Simulation summary

At the LAK level, a neutral Sc-on-Ir antisite defect in Sc₃Ir₂NiSn₃ (P31m, no. 157) (27-atom cell, from the pure elements) (remark: doubtful: it includes the strain energy of another functional's geometry) shows an energy of formation of 2.97 eV.
At the DFT-HSE06 level, the neutral H interstitial in KAg₃CdC₆N₆ (P312, no. 149) (34-atom cell, from the pure elements) shows an energy of formation of 1.64 eV.
At the DFT (LDA) level, the (001) surface of K2Ag2GeSe4 (Fddd) (10.7 Å film) shows a conduction band minimum below the vacuum level of 3.64 eV.
According to MVS, a Sr substitutional on Ta in 6H-Ba₄Ta₂O₉ (P6₃/m, no. 176) (1 in 4) has a net μ_spin per cell of 3.015 μ_B and a highest spin moment of any atom of 0.829 μ_B.
At the DFT-PBEsol level, a neutral Sr vacancy in NaSrRu2O6 (Pmc21) (40-atom cell) (remark: doubtful) shows a DOS within ~0.4 eV of E_F of 0.708 states/eV per atom, an electron spin polarization in an energy window around E_F of 15.33 % and a net μ_spin per cell of 8.328 μ_B.
At the BEEF-vdW level, a (110)-oriented film of MoNi₂Zn (about 7 Å thick, with Cr for the outermost Mo) shows a net magnetization of 0.33 μB per atom.
According to HISS, the (10-10) surface of Mn5Ir (P-62m) (11.3 Å film) has a vacuum work function of 4.50 eV.
At the DFT-PBEsol level, InAl₂C (C2/m, no. 12) shows a DOS within ~0.4 eV of E_F of 0.146 states/eV per atom, a shear modulus (VRH average) of 48.87 GPa, a Young's modulus E in the Hill approximation of 126.5 GPa, a Poisson's ratio ν_H in the Hill approximation of 0.295, a longitudinal sound velocity v_l (polycrystalline) of 5.950 km s⁻¹ and an aggregate shear-wave velocity V_S of 3.210 km s⁻¹.
At the DFT (LDA) level, the (010) surface of Ni₃CuSn₃ (Cm, no. 8) (10.1 Å film) shows a vacuum work function of 4.76 eV.
According to DFT-r2SCAN, a Te substitutional on I in NaICl₂ (R3̄m, no. 166) (1 in 7) has a substitutional energy of 0.96 eV.
According to PET-MAD-S 1.6 (machine-learned potential), Ba2Ag4Sn3Ge (Amm2) has a shear modulus (VRH average) of 23.41 GPa, a Young's modulus E in the Hill approximation of 60.92 GPa, a largest normal-mode wavenumber at the simulation cell's Brillouin-zone center of 192.1 1/cm, an enthalpy of mixing ΔH_mix from the I4/mmm end members BaAg₂Sn₂ and BaAg₂Ge₂ of 0.761 meV atom⁻¹, a Poisson's ratio ν_H in the Hill approximation of 0.301 and a longitudinal sound velocity v_l (polycrystalline) of 3.374 km s⁻¹.
At the r2SCAN+SOC level, a Tl substitutional on Al in AuAl (Pnma, no. 62) (12.5% Tl) shows a DOS within ~0.4 eV of E_F of 0.227 states/eV per atom.